## MoN2Ti in P-3m1, (10-10) slab, film 7.4 angstroms in thickness
revPBE results
WF: 3.8 eV

## As2CoNi in Pnnm
LDA results
mean density of states in a window of roughly ±0.2 eV centred on EF: 0.710 states/eV per atom

## ordered Ta0.25Nb0.75N in P-6m2, (11-20) slab, film 4.5 angstroms in thickness
GGA-PBE results
computed electronic band gap: 0.0 eV

## Ge2BiSbTe5 in Cm, (010) surface, 12.1 Å film
GGA-PBEsol results
remark: doubtful
computed electronic band gap: 0.5 eV

## In3Se2S in Cm, sheet, 1 layer
PBEsol+D3 results
energy of cleavage: 0.4 J m-2

## CaSi, (001) film, thickness ≈ 10 Å, Sr substituted for the outermost Ca
GGA-PBE results
WF: 2.2 eV

## AsFe3Pt3Sb2 in P-6
r²SCAN results
remark: doubtful: it includes the strain energy of another functional's geometry
mixing energy relative to FePtAs and FePtSb in the P-62m structure: -5.227 meV atom⁻¹

## AsP in R3m
PBE+D3(BJ) results
isotropic shear modulus μ (Hill approximation): 48.97 GPa
isotropic Young's modulus in the Voigt–Reuss–Hill (VRH) scheme: 115.8 GPa
mixing enthalpy (reference states: As and P, both in space group R-3m): 55.07 meV atom⁻¹

## Al6As3P2Sb in P31m
PBE+D3(BJ) results
remark: doubtful: it includes the strain energy of another functional's geometry
mixing energy relative to Al2PAs and Al2SbAs in the P3m1 structure: -6.371 meV atom⁻¹

## α-SSn in Pnma, sheet, 2-layer-thick film
r²SCAN+rVV10 results
energy of cleavage: 0.5 J m-2

## MgW in Cmmm, (100) slab, film 8.4 angstroms in thickness
LDA results
mean density of states in a window of roughly ±0.2 eV centred on EF: 0.829 states/eV per atom

## As2Nb in I4/mmm, (110) slab, film 12.0 angstroms in thickness
GGA-PBEsol results
WF: 4.4 eV

## MgCdZn4O6 in P3m1
GGA-PBEsol results
unit cell dimension a: 3.266 Å
length of lattice vector c: 16.23 Å

## Al3FeLu2 in R-3m, neutral lutetium vacancy (V(Lu)), 24 atoms per supercell
r²SCAN results
mean density of states in a window of roughly ±0.4 eV centred on EF: 0.610 states/eV per atom
spin polarization near the Fermi level: -8.54 %
largest local spin magnetic moment μ_spin: 2.714 μ_B

## MnSi4V in C2/m, (100) slab, film 7.5 angstroms in thickness
MACE-MPA-0 (machine-learned potential) results
E_surf: 1.5 J m-2

## AlCl3 in C2/m, sheet, 2-layer-thick film
HSE06@PBE results
computed electronic band gap: 6.9 eV